Computed values

Mg2CdHgTe4 (space group Cm), (010) surface, 9.3 Å film | DFT-PBE | average nearest-neighbor distance ⟨d_NN⟩ 2.789 Å | slab thickness d between the centres of the outermost atoms 7.526 Å | minimum interatomic distance 2.757 Å
trigonal La2Pd4CdPb(10-10) surface (space group P-3m1), film thickness 12.1 Å | DFT-PBEsol | average nearest-neighbor distance ⟨d_NN⟩ 2.786 Å | slab thickness d between the centres of the outermost atoms 10.25 Å | minimum interatomic distance 2.669 Å